Compound  Space group  Case  Theory  Remark  Initial-state Hf 4f core-level binding energy shift relative to the pristine crystal for an atom 2.8 Å from the defect center [eV]  Initial-state Hf 4f core-level binding energy shift relative to the pristine crystal for an atom 3.0 Å from the defect center [eV]  Initial-state Hf 4f core-level binding energy shift relative to the pristine crystal for an atom 3.6 Å from the defect center [eV]  Initial-state Hf 4f core-level binding energy shift relative to the pristine crystal for an atom 3.9 Å from the defect center [eV]
monoclinic HfO2  P21/c  S on O's site next to Ti on Hf's site, charge +2, on the O site with 3 Hf at 2.04 to 2.14 Å  r2SCAN  such values missed their lab check, which had only other elements  0.59  0.53  0.42  0.60